Simulation summary

At the r2SCAN level, the (11-20) surface of SrAu2Ga2Sn [P-3m1] (4.5 Å film) shows an E_vac − EF of 3.9 eV.

At the r²SCAN+rVV10 level, a Mg(Sc) center (site 2 of 2) in Sc2PbHfO6 [R3] (1/8 substitution) shows a total spin magnetic moment of the cell of 1 μB and a maximum local spin moment of 0.170 μB.

According to r2SCAN, a Cu(Co) center (next to 5 Co, 1 Ru and 8 Si) in RuCo4Si5 [P4/mmm] (1/16 substitution) (remark: doubtful) has an energy of substitution of 0.1 eV.

According to HISS, Hf3Mo2Pd [Cmmm] has a theoretical E_gap of 0.0 eV.

At the HSE06 level, a neutral Zn vacancy in Zn3Ga2Se6 [R3] (44-atom cell) shows a theoretical widest band gap in the vicinity of the Fermi level of 1.585 eV and a theoretical energy separation between the highest filled and lowest empty states of 1.585 eV.

According to HSE06, a Cl(S) center in NiAs-type niobium monosulfide (1/18 substitution) has an energy of substitution of 2.1 eV.

At the OFR2 level, a Pt(Ag) center (4-fold site) in Ag2SiS3 [P21/c] (12.5% Pt doping) (remark: doubtful) shows a theoretical widest band gap in the vicinity of the Fermi level of 0.708 eV.

According to MACE-MPA-0 (machine-learned potential), La2Mn4RhB4 [Fmmm] has a bulk modulus K of 124 GPa.

At the optPBE-vdW level, the (101) surface plane of HfTi2Ge2 [P4/mbm] (film 12.2 angstroms in thickness) shows a density of electronic states g(E) within roughly 0.2 eV on either side of the Fermi level of 0.903 states/eV per atom.

At the r2SCAN level, Hf2ZrNbN4 [R-3m] shows a unit cell dimension a of 3.195 Å and a unit-cell parameter c of 31.25 Å.

At the SOGGA11 level, In2Sn2BiSb [Pm] (remark: doubtful: it includes the strain energy of another functional's geometry) shows an excess enthalpy over a mechanical mixture of P3m1 InSnSb and P3m1 InSnBi of 1.940 meV atom⁻¹.

According to HSE06, a Cl(Te) center (next to 2 Be and 2 Zn) in BeZn3Te4 [P-4m2] (1/16 substitution) (remark: doubtful: it includes the strain energy of another functional's geometry) has an energy of substitution of 1.5 eV.

According to r²SCAN+D3(BJ), Cl substituting for S in 2H-TaS2 [P63/mmc] (1 in 16) (remark: doubtful: the cells may differ in a second way, such as a distortion that only some of them made, so their differences needn't come from the stated change) has an energy of substitution of -0.8 eV.

According to PBEsol, a neutral Co vacancy in Fe5Co [P4/mmm] (24-atom cell) has a mean radial displacement of the defect's first coordination shell (positive outward) of -0.067 Å and a maximum atomic displacement in the host lattice of 0.068 Å.

At the PBEsol level, SrCaZn2Cl8 [I-4] shows an isotropic shear modulus μ (Hill approximation) of 14.83 GPa, a VRH-averaged elastic modulus E of 39.56 GPa, a highest Γ-point phonon frequency of the simulation cell of 289.7 cm^-1, an excess enthalpy over a mechanical mixture of I41/a SrZnCl4 and I41/a CaZnCl4 of 2.764 meV atom⁻¹, a Voigt-Reuss-Hill Poisson ratio ν_VRH of 0.334 and a polycrystalline longitudinal elastic wave velocity vl of 4.330 km/s.

At the HSE06 level, a (110) film of MgTiCuIn (about 11 Å thick) shows an E_vac − EF of 4.0 eV.